| Formula | Space group | System | Theory | Remark | Surface energy σ [J m-2] |
|---|---|---|---|---|---|
| (010)-oriented orthorhombic HfTa2Co2CuInSn2 surface | Imm2, No. 44 | spin polarization neglected | r2SCAN meta-GGA | may be polar | 2.14 |
| (0001)-oriented hexagonal CsB3C2N2 surface | P-6, No. 174 | - | r2SCAN meta-GGA | may be polar | 0.32 |